Computed values

[HISS] near-interface V_O, amorphous HfO₂ on 1L WSe₂, distance to interface 2 = 1.5 Å, in a-HfO₂, Hf coordination number 3 (remark: one site in one model; one charge is only metastable; a nearby site is lower; a lower state of another sort isn't counted; a lower structure may be missing; the same calculation in HSE06 missed its lab check): Et − EV (+2/+1, ML WSe₂) = 1.91 eV